{"formula": "beta-gallium sesquioxide", "sg": "C2/m", "case": "Al(Ga)–Liᵢ pair, charge +1, on the Ga site with 6 O at 1.94 to 2.07 Å, atom: Li with 4 O at 1.76 to 2.26 Å and 4 Ga at 2.31 to 2.60 Å, part of the defect", "xc": "r2SCAN", "ground-state partial charge on lithium from Bader analysis [e]": 0.82}